Formula  Case  Functional  Remark  Polar soft-mode frequency ωSM along a [cm^-1]  Soft TO mode frequency for E ∥ b [cm^-1]  Soft-mode frequency (E ∥ c) [cm^-1]  Relative contribution of the soft mode to the lattice dielectric constant along a  Fraction of the b-axis ionic permittivity due to the soft mode  Relative contribution of the soft mode to the lattice dielectric constant along c
rutile TiO2 with 2 Ti replaced by Al and 1 oxygen vacancy in a supercell of 16 formula units  coherent (110) epitaxy on MoO2, most stable of the configurations tested, C2, ideal rutile setting with a ≤ b  r2SCAN+rVV10  this method missed its lab check; the rutile cell can't hold a distortion that may lower it; functionals disagree on whether it's polar; for one orientation of the dopants; r2SCAN+rVV10 missed a lab check of how strain shifts anatase's soft mode; undoped rutile TiO2 comes out much too soft  41  41  22  0.63  0.63  0.86
rock-salt MgO with 4 Be for Mg in 16 formula units  one quasi-random cell, (111) film clamped to the lattice of VN, space group P1, pseudocubic axes a ≤ b ≤ c  DFT-LDA  the same calculation in r2SCAN+rVV10 missed its lab check; for one orientation of the dopants; r2SCAN+rVV10 missed a lab check of how strain shifts anatase's soft mode  379  420  432  0.07  0.12  0.12
Sr3Ti2O7 (Ruddlesden-Popper)  (001) film at -3% biaxial strain, space group Ccce, the ideal Ruddlesden-Popper cell's axes a ≤ b  r2SCAN+rVV10  this method missed its lab check; r2SCAN+rVV10 missed a lab check of how strain shifts anatase's soft mode  212  212  194  0.20  0.20  0.12
BaZrO3 with the perovskite structure  biaxially strained (111) film, ε = 0%, space group C2/m, pseudo-cubic frame with a ≤ b ≤ c  r2SCAN+rVV10  this method missed its lab check; its symmetry isn't settled; r2SCAN+rVV10 missed a lab check of how strain shifts anatase's soft mode  112  112  115  0.12  0.37  0.47
rutile TiO2 with 1 Hf for Ti in 8 formula units  (101) film clamped to the lattice of SnO2, space group P1, the ideal rutile cell's axes  DFT (PBEsol)  the same calculation in r2SCAN+rVV10 missed its lab check; for one orientation of the dopants; the cell is polar, so this may be a frozen ferroelectric's response; r2SCAN+rVV10 missed a lab check of how strain shifts anatase's soft mode; undoped rutile TiO2 comes out much too soft  69  107  91  0.13  0.29  0.25
rutile TiO2  (100) film at -0.5% biaxial strain, space group Pnnm, the ideal rutile cell's axes  r2SCAN+rVV10  this method missed its lab check; r2SCAN+rVV10 missed a lab check of how strain shifts anatase's soft mode; undoped rutile TiO2 comes out much too soft  114  123  123  0.98  0.98  1
rutile TiO2 with 2 Ti replaced by B and 1 oxygen vacancy in a supercell of 16 formula units  minimum-energy configuration among those examined, no residual stress, sp. gr. P1, rutile parent-cell axes (a ≤ b)  r2SCAN+rVV10  this method missed its lab check; the cell is polar, so this may be a frozen ferroelectric's response; undoped rutile TiO2 comes out much too soft  86  86  137  0.13  0.22  0.27
anatase TiO2 supercell of 8 formula units with 2 In substituting for Ti and 2 Cl for O  energetically most favorable arrangement found, no external stress, Cm space group, axes of the anatase parent cell with a ≤ b  DFT-LDA  the same calculation in r2SCAN+rVV10 missed its lab check; the anatase cell is probably only metastable  46  62  359  0.13  0.21  0.37
anatase TiO2 supercell of 8 formula units with 1 Al substituting for Ti and 1 Cl for O  space group P1, fully optimized lattice, most stable atomic arrangement found, axes referred to ideal anatase with a ≤ b  r2SCAN+rVV10  this method missed its lab check; the cell is polar, so this may be a frozen ferroelectric's response  295  75  354  0.36  0.16  0.14
TiO2 (anatase, 16 f.u.) with 1 of the Ti sites occupied by Ca and 1 of the O sites vacant  lowest-energy configuration found, zero stress, space group Pm, axes of the ideal anatase cell with a ≤ b  r2SCAN+rVV10  this method missed its lab check; functionals give different space groups; the cell is polar, so this may be a frozen ferroelectric's response  136  258  326  0.17  0.40  0.22
rutile-based superlattice of TiO2 and SiO2 layered parallel to the (001) plane  alternating 2 and 1 cation layers, zero stress, space group P21/c, ideal rutile axes with a ≤ b  r2SCAN+rVV10  this method missed its lab check; undoped rutile TiO2 comes out much too soft  172  171  272  0.49  0.50  0.95
perovskite CaZrO3  (110) film at +2% biaxial strain, space group Pnma, pseudocubic axes a ≤ b  r2SCAN+rVV10  this method missed its lab check; r2SCAN+rVV10 missed a lab check of how strain shifts anatase's soft mode  175  175  84  0.16  0.16  0.71
Ti-site-substituted SrTiO3 in the perovskite structure (1 Zr per 4 f.u.)  film orientation: (110), in-plane lattice: clamped to SrRuO3, space group: P1, axes: pseudocubic with a ≤ b  DFT (PBEsol)  the same calculation in r2SCAN+rVV10 missed its lab check; for one orientation of the dopants; the cell is polar, so this may be a frozen ferroelectric's response; r2SCAN+rVV10 missed a lab check of how strain shifts anatase's soft mode; omits the quantum motion that keeps real SrTiO3 non-polar  131  46  94  0.11  0.18  0.13
anatase TiO2 supercell of 8 formula units with 1 In substituting for Ti and 1 F for O  lowest arrangement found, stress-free, space group Cmm2, the ideal anatase cell's axes a ≤ b  DFT (PBEsol)  the same calculation in r2SCAN+rVV10 missed its lab check  246  104  337  0.39  0.32  0.55
rutile TiO2 supercell (8 formula units) containing 1 interstitial H plus 1 Al substituting for Ti  most energetically favorable configuration examined, (101) film epitaxially constrained to the MoO2 lattice, symmetry P1, ideal rutile parent-cell axes  DFT-LDA  the same calculation in r2SCAN+rVV10 missed its lab check; for one orientation of the dopants; the cell is polar, so this may be a frozen ferroelectric's response; r2SCAN+rVV10 missed a lab check of how strain shifts anatase's soft mode; undoped rutile TiO2 comes out much too soft  70  169  70  0.15  0.35  0.11
TiO2 (anatase, 16 f.u.) with 2 of the Ti sites occupied by Sc and 1 of the O sites vacant  lowest-energy configuration found, zero stress, space group Pm, axes of the ideal anatase cell with a ≤ b  DFT-LDA  the same calculation in r2SCAN+rVV10 missed its lab check  260  178  326  0.19  0.22  0.24
rutile TiO2 with 2 Ti replaced by Sc and 1 oxygen vacancy in a supercell of 8 formula units  film orientation: (001), biaxial strain: 0%, configuration: lowest-energy found, space group: Imm2, axes: ideal rutile (a ≤ b)  DFT-LDA  the same calculation in r2SCAN+rVV10 missed its lab check; r2SCAN+rVV10 missed a lab check of how strain shifts anatase's soft mode; undoped rutile TiO2 comes out much too soft  225  225  275  0.39  0.39  0.50
a (100) superlattice of rutile TiO2 and ZrO2  5 and 1 cation planes in turn, stress-free, space group P2, the ideal rutile cell's axes  DFT (PBEsol)  the same calculation in r2SCAN+rVV10 missed its lab check; the rutile cell can't hold a distortion that may lower it; functionals disagree on how polar it is; the cell is polar, so this may be a frozen ferroelectric's response; undoped rutile TiO2 comes out much too soft  140  140  107  0.23  0.39  0.13
rutile TiO2  (001) film strained 50% of the way to the lattice of RhO2, space group P42/mnm, the ideal rutile cell's axes a ≤ b  DFT (PBEsol)  the same calculation in r2SCAN+rVV10 missed its lab check; r2SCAN+rVV10 missed a lab check of how strain shifts anatase's soft mode; undoped rutile TiO2 comes out much too soft  116  116  93  0.98  0.98  1
coherent periodic TiO2/GeO2 multilayer in the anatase structure with (001)-oriented layers  alternating 2 and 2 cation layers, stress-free, space group P21/m, axes of the ideal anatase cell with a ≤ b  DFT-LDA  the same calculation in r2SCAN+rVV10 missed its lab check  299  310  466  0.24  0.48  0.97
a (001) superlattice of rutile TiO2 and SnO2  3 and 3 cation planes in turn, stress-free, space group Amm2, the ideal rutile cell's axes a ≤ b  DFT (PBEsol)  the same calculation in r2SCAN+rVV10 missed its lab check; the cell is polar, so this may be a frozen ferroelectric's response; undoped rutile TiO2 comes out much too soft  60  60  138  0.58  0.58  0.10
anatase phase of TiO2  (001) film clamped to the lattice of CaRuO3, space group I41/amd, the ideal anatase cell's axes a ≤ b  DFT (PBEsol)  the same calculation in r2SCAN+rVV10 missed its lab check; r2SCAN+rVV10 missed a lab check of how strain shifts anatase's soft mode  199  199  334  0.90  0.90  1
Ba3Zr2O7 (Ruddlesden-Popper)  (001) film at 0% biaxial strain, space group Cmcm, the ideal Ruddlesden-Popper cell's axes a ≤ b  DFT (PBEsol)  the same calculation in r2SCAN+rVV10 missed its lab check; functionals give different space groups; r2SCAN+rVV10 missed a lab check of how strain shifts anatase's soft mode  93  93  125  0.35  0.35  0.13
Ti-site-substituted SrTiO3 in the perovskite structure (1 Hf per 4 f.u.)  film orientation: (001), in-plane lattice: clamped to SrRuO3, space group: P1, axes: pseudocubic with a ≤ b  DFT (PBEsol)  the same calculation in r2SCAN+rVV10 missed its lab check; functionals give different space groups; for one orientation of the dopants; the cell is polar, so this may be a frozen ferroelectric's response; r2SCAN+rVV10 missed a lab check of how strain shifts anatase's soft mode; omits the quantum motion that keeps real SrTiO3 non-polar  30  30  162  0.15  0.31  0.38
anatase TiO2 with 1 Al for Ti and 1 F for O in 8 formula units  lowest arrangement found, stress-free, space group Cm, the ideal anatase cell's axes a ≤ b  r2SCAN+rVV10  this method missed its lab check  157  196  247  0.18  0.14  0.16
TiO2 in the rutile structure with Ti partially replaced by In and Sb (2 and 2, respectively, in 8 formula units)  most stable of the configurations tested, unstressed, monoclinic Cm, axes as in ideal rutile with a ≤ b  DFT (PBEsol)  the same calculation in r2SCAN+rVV10 missed its lab check; functionals disagree on whether it's polar; the cell is polar, so this may be a frozen ferroelectric's response; undoped rutile TiO2 comes out much too soft  230  230  38  0.28  0.28  0.78
MgO:Be (rock salt, 5 Be_Mg in 16 f.u.)  one special quasirandom structure, stress-free, space group P1, pseudo-cubic axes ordered a ≤ b ≤ c  r2SCAN+rVV10  this method missed its lab check  126  428  323  0.47  0.17  0.07
rutile TiO2  (001) film clamped to the lattice of IrO2, space group P42/mnm, the ideal rutile cell's axes a ≤ b  r2SCAN+rVV10  this method missed its lab check; r2SCAN+rVV10 missed a lab check of how strain shifts anatase's soft mode; undoped rutile TiO2 comes out much too soft  146  146  141  0.96  0.96  1
anatase TiO2:Sr,Ta (1 Sr and 2 Ta at Ti sites, 16-formula-unit cell)  space group C2, fully optimized lattice, most stable atomic arrangement found, axes referred to ideal anatase with a ≤ b  DFT-LDA  the same calculation in r2SCAN+rVV10 missed its lab check  233  233  239  0.19  0.19  0.16
MgO:Sr (rock salt, 2 Sr_Mg in 16 f.u.)  one quasi-random cell, stress-free, space group Fmmm, pseudocubic axes a ≤ b ≤ c  r2SCAN+rVV10  this method missed its lab check  149  149  136  0.24  0.24  0.54
Ba-site-substituted BaZrO3 in the perovskite structure (1 Ca per 8 f.u.)  stress-free, space group Pm, pseudocubic axes a ≤ b ≤ c  DFT (PBEsol)  the same calculation in r2SCAN+rVV10 missed its lab check; the cell is polar, so this may be a frozen ferroelectric's response  114  122  128  0.16  0.12  0.12
Ba-site-substituted BaZrO3 in the perovskite structure (4 Ca per 8 f.u.)  single SQS realization in space group Pm, no external stress, a ≤ b ≤ c in the pseudocubic frame  DFT (PBEsol)  the same calculation in r2SCAN+rVV10 missed its lab check; the perovskite cell's tilts and polarity may come from its cation order; the cell is polar, so this may be a frozen ferroelectric's response  66  75  155  0.14  0.27  0.18